DFT results

With rev-vdW-DF2//r²SCAN+rVV10, we obtain for HCOOH adsorbed on amorphous HfO2 with 6.7 OH per nm² (1.19 nm² cell) (remark: not checked against measurements; one patch of a glass that a learned potential made) an adsorption energy for molecular (undissociated) adsorption, negative if favourable of -1.07 eV.
Calculations on the gas-phase reaction As(vinyl)3 → As(vinyl)2 + vinyl with a collision-limit estimate on PBE0-D3(BJ) (remark: not checked against measurements) yield a log10 of an upper bound on the high-pressure rate constant in s⁻¹ at 200 °C of -10.9, a log10 of an upper bound on the high-pressure rate constant in s⁻¹ at 300 °C of -5.7 and a log10 of an upper bound on the high-pressure rate constant in s⁻¹ at 400 °C of -2.0.
Calculations on the substitutional Mo-Cl pair (both on Cu sites) in Cu in Fm-3m, No. 225 (108-atom host supercell) with r²SCAN (remark: this method missed its lab check on indium's pairs in Cu and Ag) yield a binding energy E_b in the most energetically favorable arrangement identified (positive values indicate attraction) of 0.103 eV.
Calculations on substitutional Sb at the Pt site 4.0 Å below the Si-terminated PtSi(011) surface (unit cell with b < a < c) with rev-vdW-DF2 (remark: metastable, as a structure with a displaced host atom lies lower) yield a vertical offset of Sb above the highest atoms of the clean substrate of -3.87 Å, a Sb offset from the lattice site of 0.19 Å, a minimum Sb–Si interatomic distance of 2.60 Å, a minimum Sb–Pt interatomic distance of 2.84 Å, a Bader charge of the antimony atom of 0.31 e and a maximum host-atom displacement Δr_max of 0.35 Å.
With RPBE//r²SCAN+rVV10, we obtain for Br-adsorbed Ru(0001) (θ = 4.0 Br/nm², initially adsorbate-free surface) (cell area 0.76 nm²) (remark: r2SCAN+rVV10 missed its lab check on level shifts) a work function (WF) of 4.42 eV and a Δφ vs. the unmodified surface of -0.37 eV.
With rev-vdW-DF2, we obtain for the reaction Al(CH3)3* → Al(CH3)2* + CH3* on Al/Ni-terminated NiAl(110) precovered with 5.3 CH3 per nm² (A = 0.94 nm²) (remark: this method missed its lab check on clean surfaces' barriers; the saddle has no imaginary mode on a rigid slab) an activation barrier relative to the adsorbed reactant of 0.16 eV, an E_a,app (from the gas-phase reactant) of -0.78 eV and a TS energy shift, covered minus clean surface, gas-referenced of 0.01 eV.
With r²SCAN, we obtain for the boron–nitrogen complex (B_Si–N_O) in alpha-quartz SiO2 (charge +1, C1 symmetry, local vibrational mode: the 3rd highest of 3, shared by the defect's N and B, in a phonon gap) a mode kinetic energy fraction on the defect N of 0.41, a mode kinetic energy fraction on the defect B of 0.30, a fractional contribution to the mode's kinetic energy from the larger contributor of 2 oxygen atoms 1.33 Å from the defect's boron of 0.08, a fraction of the mode's kinetic energy on an O atom 1.33 Å from the defect's B (smaller fraction of 2 such atoms) of 0.07, a mode kinetic energy fraction on O at 1.34 Å from the defect's N of 0.03 and an angle of the mode eigenvector to the crystallographic c axis at the defect's nitrogen atom of 39 °.
Calculations on an O atom (bonded to 1 In and 3 Zn; 3.63 Å from the defect) at an O vacancy (charge +2; the missing O was bonded to 1 In and 4 Zn; nearest metals Zn at 2.0 Å, Zn at 2.0 Å, In at 2.3 Å, Zn at 2.8 Å and Zn at 2.9 Å) in indium zinc oxide (amorphous, 1 In per 3 Zn) with HSE06 on r²SCAN geometries (remark: such values missed their lab check; a learned potential made the glass) yield a C_Q(¹⁷O) of 3.07 MHz.
With ωB97M-V/SMD//B3LYP-D4, we obtain for the transition state in the aqueous cleavage of the Ge-Si bond of GeH(SiH3)2-SiH3 (a cluster model of SiGe) by HF (3 further explicit waters, etchant at 1 mol/L, direct path with no adduct; at this point: Ge-F forms, Ge-Si breaks and 4 H transfers) a Ge(central)–Si(leaving) Wiberg index of 0.18, an intrinsic atomic orbital (IAO) charge on the Ge center of 0.43 e, a leaving-silicon IAO charge of -0.06 e and a Ge-F WBO (bond being formed) of 0.47.
With RPBE on rescaled PBEsol geometries, we obtain for the (331) CoSi2 surface (unreconstructed fluorite lattice, miscut from (111), terraces capped by a whole Si-Co-Si triple layer, second most favourable edge in PBEsol with chemical potentials halfway between their limits, 4-coordinate Si as the most undercoordinated atom, 1 additional Si atom per repeat compared with the bulk and terraces) (remark: not checked against measurements) an E_vac − E_F of 5.1 eV.
Calculations on a Ga atom (bonded to 5 O; 3.54 Å from the defect) at interstitial H (charge -1; as H on metal; nearest metals In at 2.0 Å, Ga at 2.1 Å, In at 2.2 Å, Ga at 2.6 Å and Ga at 3.0 Å) in amorphous InGaZnO_x (In/Ga/Zn molar ratio 2/2/1) with LAK on r²SCAN geometries (remark: such values missed their lab check; a learned potential made the glass; usually not the lowest form at this charge) yield a NQCC C_Q for Ga-71 of -10.7 MHz.
With RPBE at r²SCAN's lattice, we obtain for the vacancy–hydrogen complex (V_Hf–H_i) in hafnon (HfSiO4) (charge -1, C1 symmetry, local vibrational mode: the highest of 3 found about its light atoms, mainly a stretch of O-H) (remark: further local modes may be missing) a harmonic frequency ω of 3433 cm-1.
Calculations on the reaction Al(CH3CH(CH2)CH3)3* + TiCpCl3* → Al(CH3CH(CH2)CH3)3Cl* + TiCpCl2* on Al-terminated Al3Ti(110) with harmonic transition-state theory on rev-vdW-DF2 (remark: this method missed its lab check on barriers; only an estimate, as no saddle converged) yield a log10 of the forward rate constant in s⁻¹ at 200 °C, per site at unit coverages of 7.3, a log10 of the forward rate constant in s⁻¹ at 300 °C, per site at unit coverages of 8.0, a log10 of the forward rate constant in s⁻¹ at 400 °C, per site at unit coverages of 8.5 and a log10 of the reverse rate constant in s⁻¹ at 300 °C, per site at unit coverages of -0.1.
With scalar-relativistic r²SCAN, we obtain for the Ga + Pb system (two neutral atoms in free space) (lowest-energy state found, μ > 0 for Pb(δ+) polarity) an electric dipole moment μ(r = 2.4 Å) of 0.06 D.
With HSE06+rVV10 on r²SCAN+rVV10 geometries, we obtain for one W atom on free-standing monolayer h-BN with a 21.8° tilt boundary of pentagons and heptagons, with N-N bonds (remark: the same calculation in r2SCAN+rVV10 missed its lab check) an E_sheet + E_free atom − E_sheet+atom at the most stable site of 2.63 eV and a most favourable site energy, adatom on the perfect sheet taken as zero of -2.31 eV.
Calculations on an additional calcium atom in the amorphous Si4O5N2 matrix (charge state 0, averaged over cells) with r²SCAN (remark: a learned potential made the glass) yield a total spin moment at the transition state (TS) of the hop of 0 Bohr magnetons, a minimum Ca–neighbour separation at the saddle point of the migration path of 2.25 Å and an elastic strain energy of the glass network at the migration transition state of 7.27 eV.